Computed values

According to r²SCAN, ordered LaP₀.₈As₀.₂ (Immm) has an E_f of -1.83 eV/atom.
At the GGA-PBEsol level, the (101) surface of La₉Ga₄ intermetallic (I4/m) (t_film = 4.7 Å) shows a specific surface energy of 0.97 J m⁻².
At the HSE level, LiLuTe2 (P-3m1) shows a calculated largest Eg near the Fermi energy of 1.694 eV and a calculated gap between the highest occupied and lowest unoccupied levels of 1.694 eV.
At the GGA-PBEsol level, a (100)-oriented slab of silver zinc gallium sulfide (AgZn₂GaS₄) (approximately 11 Å in thickness, {110}-oriented with respect to the parent tetragonal axes) shows an ionization potential of 6.14 eV.